Simulation summary

* rock-salt YN (Fm-3m): BLYP formation energy per atom -1.74 eV/atom [experimental value: formation enthalpy -71 kcal/mol (298 K)]